First-principles data

When the recoil ejection of OH from the surface of amorphous HfO2 with 6.7 OH per nm² (1.19 nm² cell, 0 K, initial velocity along the outward normal given to the whole OH unit, which is anchored by 1 O-Hf bond and whose O sits 0.54 Å below the top atom) is calculated with r2SCAN (remark: a learned potential made the glass), the interatomic distance in the O–Hf bond to the surface before momentum transfer is 2.02 angstrom, the O-H bond length within the group (before the kick) is 0.96 Å, the Σq_Bader of the group before the kick is -0.69 e, the pre-recoil Bader charge Q$_{B}$ of the O that receives the kick is -1.30 e and the mean Bader charge ⟨q_Hf⟩ of its bonding partners before the recoil is 2.65 e.